Simulation summary

* a-InGaZnO4 model prepared by cooling at 270 K/ps, O atom (neighbours Zn at 1.92 Å (which has 4 O), Ga at 1.99 Å (5 O), In at 2.05 Å (4 O), Zn at 2.14 Å (5 O); 1.76 Å from the defect) at an O vacancy (charge +2; the missing O was bonded to 2 In and 2 Zn; nearest metals Zn at 1.6 Å, Zn at 1.9 Å, In at 2.5 Å, In at 2.6 Å and Ga at 3.0 Å): r2SCAN with half a core hole (remark: such values missed their lab check; a learned potential made the glass; includes a lasting rearrangement of the glass) defect-induced shift of the same atom's O K-edge onset -0.44 eV, O K-edge absorption centroid shift relative to the same atom without the defect 0.13 eV